With r2SCAN, we obtain for Ba$_4$Ge$_3$O$_{10}$ (#139) (-1.5% uniaxial strain parallel to [110]) (remark: without LO-TO splitting) a maximum zone-center phonon frequency (no LO-TO splitting) of 585 1/cm.
With PBEsol, we obtain for Rb$_2$Ag$_2$TiSe$_4$ (#21) (remark: without LO-TO splitting) a maximum zone-center phonon frequency (no LO-TO splitting) of 323 1/cm.
With PET-OMat-S (machine-learned potential), we obtain for Be$_2$SnSiAs$_4$ (#82) (+1.6% equibiaxial strain in (110), other strain components zero) (remark: without LO-TO splitting) a maximum zone-center phonon frequency (no LO-TO splitting) of 514 1/cm.
With r2SCAN, we obtain for AlInN2 (P-4m2) (+1% uniaxial strain along [100]) (remark: without LO-TO splitting) a maximum zone-center phonon frequency (no LO-TO splitting) of 641 1/cm.
With PBEsol, we obtain for L12 AuNi$_3$ (remark: without LO-TO splitting) a maximum zone-center phonon frequency (no LO-TO splitting) of 257 1/cm.
With PET-OMat-S (machine-learned potential), we obtain for LaInSe$_2$ (#31) (remark: without LO-TO splitting) a maximum zone-center phonon frequency (no LO-TO splitting) of 186 1/cm.
With PBEsol, we obtain for Sc$_2$AsTe (#194) (remark: without LO-TO splitting) a maximum zone-center phonon frequency (no LO-TO splitting) of 266 1/cm.
With GAM, we obtain for LaIrCu (#187) (remark: doubtful: it relaxed to a cell whose proportions differ from the given one's by over 8%; without LO-TO splitting) a maximum zone-center phonon frequency (no LO-TO splitting) of 187 1/cm.
With rVV10, we obtain for Pb3SnS4 (Amm2) (-0.8% biaxial strain in the (001) plane) (remark: without LO-TO splitting) a maximum zone-center phonon frequency (no LO-TO splitting) of 236 1/cm.
With HSE06, we obtain for Be$_2$Cd$_3$Se$_5$ (#160) (same cell size and shape as Be$_2$Zn$_3$Se$_5$) (remark: without LO-TO splitting) a maximum zone-center phonon frequency (no LO-TO splitting) of 636 1/cm.
With PBEsol, we obtain for Ga3AlPAs3 (R3m) (on the lattice of In3AlPAs3) (remark: without LO-TO splitting) a maximum zone-center phonon frequency (no LO-TO splitting) of 310 1/cm.
With SevenNet-l3i5 (machine-learned potential), we obtain for In3TeSeS (P3m1, no. 156) (remark: doubtful: it relaxed to a cell whose proportions differ from the given one's by over 8%; without LO-TO splitting) a maximum zone-center phonon frequency (no LO-TO splitting) of 165 1/cm.